Simulation summary

crystal  symmetry  method  net magnetization [μ_B/atom]
Mn2RuSi  F-43m  r2SCAN  0.0
FrCrF4  P-62m  r²SCAN+U+rVV10  0.0
Sr2ScRuO6  P21/c  r2SCAN  0.0
Tl2HgTe2  Pbam  r²SCAN+rVV10  0.0